4H-silicon carbide (No. 186), molybdenum-on-silicon substitution ($\mathrm{Mo_{Si}}$), 4H structure, k site of the Si sublattice, charge state 0, 2S = 2, n$_{def}$ = 1e20 cm⁻³ / r2SCAN + T-matrix and Boltzmann transport (remark: this method missed its lab check; leaves out scattering by the defect's spin or reorientation) / mean phonon-defect scattering rate from the mass change alone (2 THz) 0.50 ns⁻¹ / mean phonon-defect scattering rate from the mass change alone (3 THz) 3.5 ns⁻¹ / mean phonon-defect scattering rate from the mass change alone (4 THz) 19 ns⁻¹ / mean phonon-defect scattering rate from the mass change alone (6 THz) 330 ns⁻¹ / mean phonon-defect scattering rate from the mass change alone (8 THz) 92 ns⁻¹ / mean phonon-defect scattering rate from the mass change alone (12 THz) 60 ns⁻¹
tetragonal (P42/nmc) Hf0.5Zr0.5O2 with Sr on 3.12% of the cation sites and compensating vacancies on 1.56% of the O sites, clamped to the polar phase's (111) plane at +1% biaxial strain, in its own lowest orientation, one quasi-random Zr16Hf15SrO63 cell / r²SCAN (remark: not checked against measurements; the tetragonal cell is distorted, and is tetragonal only on average) / shortest edge of the pseudocubic cell 5.104 Å / middle edge of the pseudocubic cell 5.106 Å / longest edge of the pseudocubic cell 5.224 Å